InGaZnO4 (amorphous, low density, 4.75 g/cm³), Zn atom (bonded to 4 O; 3.53 Å from the defect) at an O vacancy (charge +2; the missing O was bonded to 3 In and 1 Ga; nearest metals In at 2.0 Å, Ga at 2.2 Å, In at 2.4 Å, In at 2.8 Å and Zn at 3.5 Å) by HSE06 on r²SCAN geometries (remark: such values missed their lab check; a learned potential made the glass) -> quadrupole coupling C_Q of ⁶⁷Zn -18.7 MHz